Sc2AlN3 (space group #71); HSE06; calculated bandgap: 1.56 eV
CaFCl (space group #194), neutral H interstitial defect, 24-atom cell, μ_i = μ_i(pure element); RPBE (remark: doubtful: it includes the strain energy of another functional's geometry); E_f: 2.81 eV
gupeiite (Fe3Si), (110) surface plane, 9.9 Å thick film; r2SCAN; D(E) averaged from about 0.2 eV below to about 0.2 eV above E_F: 0.740 states/eV per atom; spin polarization near E_F: -34.08 %; largest atomic spin magnetic moment: 2.849 μB
Li2GaAlO4 (space group #12); PBE (remark: doubtful); hole effective mass (harmonic mean over directions): 1.196 mₑ